DFT results

formula, space group, system, method, volume [Å³ per atom]
B3P2Sb, #156, -, PET-OMat-S (machine-learned potential), 13.9
CoFeNi2, P4mm, -2% uniaxial strain along [001], GGA-PBE, 11.0